Calculated properties

Within HSE06, the (001) surface of SrMgGe in Pnma (12.7 Å film) is found to have a CBM depth below vacuum of 2.1 eV.

Within PBEsol, a Bi dopant on a S site (Bi_S) (next to 2 Co, 1 Cr and 1 Mg) in MgCoCrS4 in Imma (site fraction 1/16) (remark: doubtful: the moment doesn't fit the electron count, so bands are partly filled on this k-mesh) is found to have a M_tot per cell of 12 μB and a max. atomic spin moment ms of 2.729 μB.

A neutral Sc antisite on the Sb site (Sc_Sb) (site 1 of 2) in Sc4Sb2PS in P2/m (32-atom supercell, referenced to the pure elements) was studied in r2SCAN+SOC (remark: doubtful: it includes the strain energy of another functional's geometry), where its energy of formation equals 4.4 eV.

The (110) surface of HfTiMoNi in P4mm (4.5 Å film) was studied in PBEsol, where its surface energy equals 2.2 J/m².

Within MS1, a GeSi4(0 0 1) slab in I4_1/amd (20.5 Å film with H-terminated surfaces) is found to have a calculated smallest direct gap of 1.236 eV.

Within PBEsol, a CdSnGe2O6(0 1 0) slab in C2/c (10.0 Å slab) is found to have a CBM depth below vacuum of 4.0 eV.

Within HSE06, an In dopant on a Sn site (In_Sn) in Fe3SnC in Pm-3m (site fraction 1/8) is found to have a near-EF spin polarization of -29.96 % and a max. atomic spin moment ms of 2.039 μB.

Within r²SCAN, HfVO4 in C2/m is found to have a max. atomic spin moment ms of 0.796 μB.

a Rh2Pt(1 0 0) slab in I4/mmm (9.5 Å slab) was studied in r2SCAN+SOC, where its surface energy equals 2.5 J/m².

A neutral vacancy on the Zr sublattice (V_Zr) (next to 5 Ge, 6 Pd and 4 Zr) in ZrPdGe in P2_1/m (36-atom supercell) was studied in r²SCAN, where its average displacement of first-nearest-neighbor atoms away from the defect site equals -0.027 Å and its largest host-atom relaxation distance equals 0.192 Å.

Within LAK, N substituting for O (site 2 of 3) in Pb3Hf2SnO9 in P3m1 (1 in 18) (remark: doubtful: it includes the strain energy of another functional's geometry) is found to have a substitutional energy of 5.4 eV.

Within revTPSS, NbV2S6 in P-31m (remark: doubtful: it includes the strain energy of another functional's geometry) is found to have a ΔHf of -0.9 eV atom⁻¹.

Within PBEsol, a HfV2Ga4(1 0 1) slab in I4/mmm (12.0 Å slab) is found to have a surface energy of 1.7 J/m².

Within PBEsol, neutral interstitial N (N_i) in Hf4TiCN4 in I4/m (30-atom supercell) is found to have an average DOS within approximately ±0.4 eV of the Fermi level of 0.316 states/eV per atom.

A neutral vacancy on the C sublattice (V_C) (next to 1 Mo and 3 Ti) in TiMo2SiC4 in P3m1 (32-atom supercell) was studied in r2SCAN+D3(BJ)-ATM (remark: doubtful: the cell, or its vacuum, may be too small for this result), where its average DOS within approximately ±0.4 eV of the Fermi level equals 0.260 states/eV per atom.

Within r²SCAN, a neutral Y antisite on the Mg site (Y_Mg) in CaMgY2 in P4mm (32-atom supercell, referenced to the pure elements) is found to have an energy of formation of 0.7 eV.

Li3AgCd2Ge2Se6Te2 in P1 was studied in PET-OMat-S (machine-learned potential), where its ΔHf equals -0.6 eV atom⁻¹.

Pt4Si in P4/nmm was studied in PBEsol, where its lowest optical phonon frequency at Γ (imaginary shown as negative) equals 53.41 cm⁻¹.

Ti5Pt3 in P-4m2 was studied in PBEsol, where its average DOS within approximately ±0.4 eV of the Fermi level equals 0.884 states/eV per atom.

A Ga dopant on a Cd site (Ga_Cd) (site 2 of 3) in Cd5HgO6 in C2/m (site fraction 1/15) was studied in HSE06 (remark: doubtful: it includes the strain energy of another functional's geometry), where its substitutional energy equals -1.5 eV.

A neutral vacancy on the C sublattice (V_C) in a sheet of Ti2CF2 (45-atom supercell) was studied in r2SCAN+D3(BJ)-ATM, where its workfunction equals 4.6 eV.

Within r²SCAN, a neutral S-on-Ni antisite in FeCoNi4S8 in I-4m2 (28-atom cell, from the pure elements) is found to have an energy of formation of 3.3 eV.

Within r²SCAN, a Be2CdSe3(0 1 0) slab in Fdd2 (11.6 Å slab) is found to have a surface energy of 0.4 J/m².

ZrRe2 in P6_3/mmc was studied in PET-MAD-S 1.6 (machine-learned potential), where its ΔHf equals -0.4 eV atom⁻¹.